Calculated properties

When CH4 adsorbed on GaN(10-10), with one OH on each top Ga and one H on each top N (coverage 1.01 per nm², intact) is calculated with ωB97M-V//r²SCAN+rVV10 (remark: not checked against measurements), the adsorption energy (negative if bound) is -0.20 eV.
We ran r2SCAN on a single interstitial Ir atom in a-ZrO₂ (charge +1, mean over cells) (remark: not checked against measurements; a learned potential made the glass; a saddle is unconfirmed) and found that its barrier to migrate 10 Å from its lowest site is 3.38 eV.
We ran r²SCAN ΔSCF on r²SCAN+rVV10 geometries on a surface Ti atom (bonded to 5 O, and to I of the adsorbate; 0.6 Å below the adsorbate-free surface's top heavy atom) beside reacted SiH2I2 (split into H2ISi (on O and Ti) and I (on Ti)) on bare anatase TiO2(101) (coverage 0.86 per nm²) (remark: its lab check passed, but had no case like this; its calibration, in a metal, may not carry over; other products may be lower; less sure for a transition metal in a compound) and found that its core-level Ti 2p3/2 binding energy (from the vacuum level of the adsorbate-free surface, calibrated to one measured line) is 463.20 eV.
We ran RPBE on r²SCAN geometries on a single interstitial In atom in a-Ru₇₂B₂₈ (relaxed from the largest voids, mean over sites) (remark: the same calculation in r2SCAN missed its lab check; a learned potential made the glass; other atoms move most in some hops; single hops understate the barrier to diffusion) and found that its barrier of the easiest single hop is 1.99 eV.
We ran r²SCAN molecular dynamics on a recoiling N atom in BN (hexagonal BN structure, bonded to 3 B, 192-atom cell at 0 K, at r2SCAN+rVV10's lattice, kicked about 3° off [10-10], 57° from pointing at a bonded neighbour, on a line that passes 0.1 Å from the B atom 2.9 Å ahead, one trajectory after a recoil of 32.6 eV) and found that its distance of the struck atom from its site (at 27.13 fs) is 2.33 Å, its distance of the struck atom from its site (at 38.39 fs) is 2.71 Å, its distance of the struck atom from its site (at 58.36 fs) is 2.77 Å, its distance of the struck atom from its site (at 88.23 fs) is 2.63 Å, its distance of the struck atom from its site (at 131.4 fs) is 2.60 Å and its distance of the struck atom from its site (at 195.87 fs) is 2.62 Å.
We ran PBEsol on HSE06 geometries on a pair made of indium replacing hafnium and nitrogen replacing oxygen in baddeleyite-type HfO₂ (charge -1, spin 1/2, on the O site with 3 Hf at a mean 2.08 Å, about C1 symmetry, nucleus: O with 4 Hf at 2.14 to 2.26 Å, 2.99 Å from the atom with the most spin) (remark: this charge is never the stable one; the sign means little, as η is near 1) and found that its quadrupole coupling eQVzz/h of ¹⁷O is -0.73 MHz.
When the reaction Cu(tfac)* + Cl* → Cu vacancy + CuCl(tfac)(g) (tfac = trifluoroacetylacetonate) at a top Cu atom (originally bonded to 4 Cl) on CuCl₂ (001) (1.67 nm² cell) is calculated with rev-vdW-DF2//r²SCAN+rVV10 (remark: not checked against measurements; a lower magnetic state may exist; its electronic state is in doubt), the desorption energy of the etch product is 1.43 eV.
When EtOH adsorbed on Ge(110), with one H on each top Ge atom (coverage 0.74 per nm², intact) is calculated with rev-vdW-DF2//r²SCAN+rVV10 (remark: not checked against measurements), the adsorption energy (negative if bound) is -0.23 eV.
We ran BEEF-vdW on rev-vdW-DF2 geometries on an ordered monolayer of the carboxylic acid C12H22O2 (R-COOH → RCOO* + ½ H2, R = undec-10-enyl) on clean Co(0001) (5.44 molecules per nm², 2 per cell) (remark: not checked against measurements) and found that its reaction energy per molecule (from the uncoated surface and the gas, negative if favourable) is -1.26 eV and its work function of the uncoated surface is 5.14 eV.
We ran r²SCAN on HSE06 geometries on a pair made of fluorine replacing oxygen and fluorine replacing oxygen in θ-Al₂O₃ [C2/m, #12] (charge +1, spin 1/2, on the O site with 3 Al at a mean 1.83 Å and the O site with 3 Al at a mean 1.79 Å, about C1 symmetry, nucleus: O with 4 Al at 1.76 to 1.98 Å, 1.76 Å from the atom with the most spin) (remark: this charge is never the stable one; in a test radical the isotropic part was over 25% off the all-electron value) and found that its isotropic ¹⁷O hyperfine coupling a is -59.5 MHz and its axial ¹⁷O hyperfine coupling b (A∥ = a + 2b) is -6.68 MHz.
We ran HSE06 on rhodium replacing silicon in HfSiO₄ [I4₁/amd, #141] and found that its distance from the Rh atom to its nearest neighbour, O (charge -1) is 1.87 Å, its displacement of the Rh atom from the lattice site (charge -1) is 0.29 Å, its distance from the Rh atom to its nearest neighbour, O (charge -2) is 1.91 Å, its displacement of the Rh atom from the lattice site (charge -2) is 0.58 Å, its distance from the Rh atom to its nearest neighbour, O (charge -3) is 1.97 Å and its displacement of the Rh atom from the lattice site (charge -3) is 0.75 Å.
When an In atom (bonded to 5 O; to 6 O without the defect; 2.58 Å from the defect) at an O vacancy (charge +2; the missing O was bonded to 2 In and 2 Zn; nearest metals Zn at 2.1 Å, In at 2.2 Å, In at 2.6 Å, Zn at 2.8 Å and Zn at 3.1 Å) in amorphous In-Ga-Zn-O (In:Ga:Zn = 5:1:6) is calculated with r2SCAN (remark: not checked against measurements; a learned potential made the glass; without the cell's charged background, about 0.2 eV higher per unit of positive charge; with the core hole its sign may differ), the initial-state In 1s binding-energy shift (relative to its element's mean in the defect-free film) is 0.45 eV and the initial-state In 1s binding-energy shift (relative to the same atom without the defect) is 0.45 eV.
When the gas-phase dissociative ionization e⁻ + SiMe2(OEt)2 → SiMe2(OEt)⁺ + OEt + 2 e⁻ is calculated with CCSD(T)//ωB97X-D3(BJ) (remark: not checked against measurements; a structure keeps a stray imaginary mode), the thermochemical threshold energy at 0 K is 11.18 eV.
We ran ωB97X-D3(BJ) on a ligand-exchange intermediate for CuI(g) + TiCl₄(g) → CuCl(g) + TiCl₃I(g) (singlet, with both the old and the new bonds) and found that its entropy at 298 K and 1 bar relative to the separated reactants is -140.0 J/(mol K), its Cu-Ti distance (additional bond between the two reactants) is 2.91 Å, its Cu-Ti Mayer bond order (additional bond between the two reactants) is 0.12 and its total Hirshfeld charge on the first reactant's atoms is 0.29 e.
When CH₂CCC on the Ni/Si-terminated NiSi(111) surface at an initial Si adatom coverage of 13.0 nm⁻² (1.16 nm² cell) is calculated with rev-vdW-DF2 (remark: this method missed its lab check on clean surfaces; the surface itself rearranges; the clean surface was searched harder than the layer), the change in adsorption energy from the clean surface (positive if weaker) is 1.13 eV.
We ran harmonic transition-state theory on optB88-vdW//rev-vdW-DF2 on the ligand-dissociation step Pt(cyclo[CCHCHCHCH])* ⟶ Pt* + cyclo[CCHCHCHCH]* at the Pt(111) surface (remark: the same calculation in rev-vdW-DF2 missed its lab check on barriers; the saddle has no imaginary mode on a rigid slab) and found that its log10 of the backward rate constant in s⁻¹ (300 °C, per site at unit coverages) is 11.1.
When gaseous CH3 (name: methyl radical) is calculated with binary-encounter-Bethe (BEB) theory on G0W0 levels//ωB97X-D3(BJ) (remark: not checked against measurements), the electron-impact ionization rate coefficient (Maxwellian electrons, kT = 2 eV) is 7.9e-17 m³/s, the electron-impact ionization rate coefficient (Maxwellian electrons, kT = 3 eV) is 6.2e-16 m³/s, the electron-impact ionization rate coefficient (Maxwellian electrons, kT = 5 eV) is 4.1e-15 m³/s and the electron-impact ionization rate coefficient (Maxwellian electrons, kT = 10 eV) is 2.2e-14 m³/s.
We ran HSE06 on chromium replacing zinc in wurtzite ZnO (charge +1, spin 3/2, about Cs symmetry, nucleus: Zn with 4 O at 1.95 to 1.99 Å, 3.32 Å from the atom with the most spin, mean of 2 alike) and found that its quadrupole coupling eQVzz/h of ⁶⁷Zn is 8.77 MHz, its field-gradient asymmetry η is 0.51, its net spin on the atom (in its Voronoi cell) is 0.007 electrons, its net s spin on the atom (in its PAW sphere) is 0.002 electrons, its net p spin on the atom (in its PAW sphere) is 0.002 electrons and its net d spin on the atom (in its PAW sphere) is 0.002 electrons.
We ran r²SCAN+rVV10 on the reaction Si-O + H2 → Si-H + H-O of one molecule with one Si-O bond in amorphous SiO2 of ordinary density, built by bond switching (at the bond with the lowest transition state found) (remark: barely checked against measurements; the glass is a bond-switching model; probably about 0.2 eV too low, to judge by coupled cluster on molecules; the attacked bond doesn't fully break) and found that its activation barrier (from the molecule's lowest state beside the bond) is 1.97 eV.
When an O atom (bonded to C and Si, and to Cu of the surface; one of 2 alike) of intact adsorbed Si(OMe)4 on clean Cu(111) (coverage 1.14 per nm²) is calculated with RPBE ΔSCF on r²SCAN+rVV10 geometries (remark: its lab check passed, but had no case like this), the core-level O 1s binding energy (from the Fermi level, calibrated to one measured line) is 532.91 eV.
We ran harmonic transition-state theory on optB88-vdW//rev-vdW-DF2 on the reaction N2O* → N2* + O* on Ir(111) precovered with 2.9 PF3 per nm² (1.03 nm² cell) (remark: the same calculation in rev-vdW-DF2 missed its lab check on clean surfaces' barriers) and found that its log10 of the forward rate constant in s⁻¹ (200 °C) is 12.1, its log10 of the forward rate constant in s⁻¹ (300 °C) is 12.3, its log10 of the forward rate constant in s⁻¹ (400 °C) is 12.4, its log10 of the backward rate constant in s⁻¹ (300 °C, per site at unit coverages) is -7.2 and its log10 of the reaction probability per collision from the gas (300 °C, if the layer doesn't block it) is 0.0.
We ran r2SCAN on an In atom (bonded to 6 O; 2.77 Å from the defect) at interstitial H (charge -1; as a hydroxyl; nearest metals In at 2.6 Å, Ga at 2.7 Å, In at 2.8 Å, Ga at 2.8 Å and In at 2.8 Å) in amorphous In-Ga-Zn-O (In:Ga:Zn = 2:2:1) (remark: not checked against measurements; a learned potential made the glass; metals trap two of the electrons, and in HSE06 such forms are almost never as stable as charge +1; includes a lasting rearrangement of the glass; without the cell's charged background, about 0.2 eV higher per unit of positive charge; with the core hole its sign may differ) and found that its initial-state In 1s binding-energy shift (relative to its element's mean in the defect-free film) is -0.35 eV and its initial-state In 1s binding-energy shift (relative to the same atom without the defect) is -0.11 eV.
When the Sb PKA in Sb₂Te₃ (tetradymite structure, bonded to 6 Te, 140-atom cell at 0 K, at r2SCAN+rVV10's lattice, kicked about 3° off [000-1], 49° from pointing at a bonded neighbour, on a line that passes 2.3 Å from the Sb atom 4.0 Å ahead, one trajectory after a recoil of 5.76 eV) is calculated with r²SCAN molecular dynamics, the distance of the struck atom from its site (at 76.64 fs) is 1.76 Å, the distance of the struck atom from its site (at 114.14 fs) is 2.08 Å, the distance of the struck atom from its site (at 174.14 fs) is 2.34 Å, the distance of the struck atom from its site (at 256.64 fs) is 2.55 Å, the distance of the struck atom from its site (at 384.14 fs) is 2.76 Å and the distance of the struck atom from its site (at 579.14 fs) is 2.72 Å.
When an O atom (bonded to 1 Ga and 2 Zn; to 1 Ga and 3 Zn without the defect; 2.42 Å from the defect) at interstitial H (charge -1; as a hydroxyl; nearest metals Zn at 2.3 Å, Zn at 2.4 Å, Ga at 2.6 Å, Zn at 2.9 Å and Ga at 2.9 Å) in amorphous gallium zinc oxide with an atomic Ga:Zn ratio of 1:1 is calculated with r2SCAN (remark: not checked against measurements; a learned potential made the glass; metals trap two of the electrons; includes a lasting rearrangement of the glass; without the cell's charged background, about 0.2 eV higher per unit of positive charge; with the core hole its sign may differ), the initial-state O 1s binding-energy shift (relative to its element's mean in the defect-free film) is -0.50 eV and the initial-state O 1s binding-energy shift (relative to the same atom without the defect) is -0.62 eV.